DFT results

In₃PAs₂(100) slab (No. 44), 6.4 Å thin film | WC | electron affinity: 4.44 eV
Sb₃AsS₆ (No. 11), free-standing 2D crystal, layer number N = 1 | HSE06+D3(BJ) | electron affinity: 4.31 eV
ordered In₀.₈Al₀.₂P₀.₈Sb₀.₂(100) slab (No. 44), 8.4 Å thin film | N12 | electron affinity: 3.59 eV
TeAsCl, neutral Cl vacancy in a sheet, 36-atom cell | WC (remark: doubtful) | electron affinity: 5.28 eV
Cd₃STe₂(112̄0) slab (No. 156), 8.9 Å thin film | HISS | electron affinity: 3.72 eV
ordered Ga₁.₅Al₀.₅Se₀.₅Te₂.₅(010) slab (No. 8), 4.1 Å thin film | r²SCAN+rVV10 | electron affinity: 3.86 eV
ZnBi₂F₁₂, substitutional oxygen on the fluorine site (site 2 of 6) in a sheet, 8.33% O-doped | r2SCAN | electron affinity: 8.38 eV
Sr₂Sb₂Te(101) slab (No. 139), 4.2 Å thin film | r²SCAN+SOC | electron affinity: 2.78 eV
CdI2-type VBr2 (P-3m1), sheet, 4 layers | HSE06+D3 (remark: not the ground state) | electron affinity: 2.45 eV
Na₄UO₅(001) slab (No. 87), 9.2 Å thin film | N12 | electron affinity: 2.14 eV
ordered Rb₀.₂Na₀.₈I(010) slab (No. 12), 6.9 Å thin film | HSE03 | electron affinity: 2.13 eV
Mg₂CdN₂(110) slab (No. 139), 8.8 Å thin film | HSE03 (remark: doubtful: this k-mesh is coarse for a metal) | electron affinity: 3.43 eV
monoclinic zirconia(110) slab (No. 14), 3.6 Å thin film | r2SCAN | electron affinity: 2.42 eV; vs measured: ZrO2 (phase not stated): electron affinity = 2.07 eV
CuIrS₂, (112̄0) thin film, ~14 Å thick, indexed on the ordered crystal's axes | BLYP | electron affinity: 4.59 eV
ZrVS4 (Pc), (010) surface, 6.0 Å film | r²SCAN+SOC | electron affinity: 5.49 eV
Hf₂Se₃(010) slab (No. 11), 11.0 Å thin film | r2SCAN | electron affinity: 4.23 eV
In2Ga2AlSb5 (I-4m2), (100) surface, 6.7 Å film | HSE06 | electron affinity: 4.46 eV
CsLiCdTe₂(100) slab (No. 119), 11.5 Å thin film | r2SCAN | electron affinity: 2.78 eV
ordered InP₀.₅As₀.₅(010) slab (No. 26), 21.9 Å thin film | LAK | electron affinity: 4.05 eV
rubidium triiodide (RbI₃) (No. 62), (010) face, 13.1 Å thin film | mBEEF | electron affinity: 4.02 eV
BSe (R3m), sheet, 2 layers | TASK | electron affinity: 2.33 eV
Sn₂TeS₆ (No. 162), free-standing 2D crystal, N = 4 layers | LDA | electron affinity: 5.14 eV
YGaN₂(112̄0) slab (No. 156), 7.0 Å thin film | vdW-DF | electron affinity: 2.02 eV
Sn₃Ge₂Si(010) slab (No. 8), film thickness: 4.3 Å, termination: H | PBEsol | electron affinity: 3.25 eV